## SnSi2Ge6C (Cm)
HSE06 hybrid DFT results
SnSi₈C–SnGe₈C mixing energy (Cm endmembers as reference): 10.35 meV per atom

## SnSi₄Ge₄C (Cm)
GGA-PBEsol results
remark: doubtful: two programs disagree under PBEsol
SnSi₈C–SnGe₈C mixing energy (Cm endmembers as reference): -19.54 meV per atom